First-principles data

Ga$_{0.75}$Sc$_{0.25}$N in the flat-layer P6_3/mmc-type hexagonal structure (planarity imposed), 4.17% of cation sites occupied by Lu (zero stress, one Ga$_{34}$Sc$_{12}$Lu$_{2}$N$_{48}$ special quasirandom structure (SQS)) was studied in r2SCAN+rVV10 (remark: not checked against measurements), where its unit-cell edge length a equals 3.439 Å and its c-axis length equals 4.575 Å. the reaction Ni(CH2CHCH2)(Cp)* → Ni(cyclo[CCHCHCHCH])(CH2CHCH2)* + H* on Al/Ni-terminated NiAl(110) precovered with 0.6 Ni(Cp) per nm² (1.64 nm² surface supercell) was studied in optB88-vdW//rev-vdW-DF2 (remark: the same calculation in rev-vdW-DF2 missed its lab check on clean surfaces' barriers; DFT didn't follow the whole path; the clean surface's cell may differ in width), where its coverage-induced shift of the transition-state energy from its clean-surface value, both relative to the gas phase equals -0.31 eV.